{"formula": "orthorhombic zinc silicon nitride", "case": "-2% uniaxial strain parallel to [001]", "xc": "GLLB-SC", "theoretical band gap [eV]": 5.3}